First-principles data

Q: What does r2SCAN+rVV10 give for HfWO5 (Cc)?
A: The calculated density is 8.42 g cm⁻³, the energy above the convex hull of competing phases is 84 meV per atom and the cohesion energy is 7.09 eV per atom.

Task: estimate the r2SCAN+rVV10 result for Sc$_{2}$MgGeP$_{4}$ (Pm, No. 6).
Answer: calculated density 3.21 g cm⁻³, energy above the convex hull of competing phases 63 meV per atom, cohesion energy 4.55 eV per atom and density of states at the Fermi level 0.06 per eV per atom